DFT results

Q: What does PET-OMat-S (machine-learned potential) give for barium tungsten arsenide (BaWAs3) in No. 12?
A: The lowest optical phonon at the zone centre (negative if imaginary) is 49.75 cm⁻¹.

Task: estimate the MACE-MPA-0 (machine-learned potential) result for AgHBr2 in No. 140.
Answer: lowest optical phonon at the zone centre (negative if imaginary) -34.69 cm⁻¹

Q: What does PET-OMat-S (machine-learned potential) give for thortveitite-type Mn2V2O7 (-1.6% biaxial strain in the (001) plane)?
A: The lowest optical phonon at the zone centre (negative if imaginary) is 92.24 cm⁻¹.

Task: estimate the rVV10 result for C7H9N in No. 15.
Answer: lowest optical phonon at the zone centre (negative if imaginary) 48.41 cm⁻¹

Q: What does PET-OMat-S (machine-learned potential) give for intermetallic ZrPdNiAl in No. 187?
A: The lowest optical phonon at the zone centre (negative if imaginary) is 94.85 cm⁻¹.

Q: What does PBEsol give for tungsten manganese germanide (WMn2Ge) in No. 123?
A: The lowest optical phonon at the zone centre (negative if imaginary) is 125.5 cm⁻¹.

Task: estimate the PET-MAD-S 1.6 (machine-learned potential) result for aluminum indium phosphide (AlIn5P6) in No. 157.
Answer: lowest optical phonon at the zone centre (negative if imaginary) 58.89 cm⁻¹

Q: What does PET-OMat-S (machine-learned potential) give for intermetallic Ni5BiIn9 in No. 157?
A: The lowest optical phonon at the zone centre (negative if imaginary) is 25.69 cm⁻¹.